We ran HSE06 on Rb3Al2GaBi3H3 (R3) (remark: doubtful: two programs disagree under PBEsol) and found that its shortest H nearest-neighbour distance is 1.642 angstrom and its d$_{max}$ from H to its first coordination shell is 1.654 angstrom.
When CH$_4$ (C2/c) is calculated with HSE06+D3, the shortest H nearest-neighbour distance is 1.088 angstrom and the d$_{max}$ from H to its first coordination shell is 1.089 angstrom.